Formula & Space group & Case & Functional & Remark & Result \\
\hline
Zr2Co3NiSi4 & C222, orthorhombic & - & MS1 & - & density of states within about 0.2 eV of the Fermi energy 0.383 states/eV per atom; electron spin polarization in an energy window around EF 0.68 %; maximum local spin moment 0.600 Bohr magnetons \\
Nb3Ir2 & P4/mmm, tetragonal & on the lattice of V3Ir2 & r2SCAN & doubtful & density of states within about 0.2 eV of the Fermi energy 0.728 states/eV per atom \\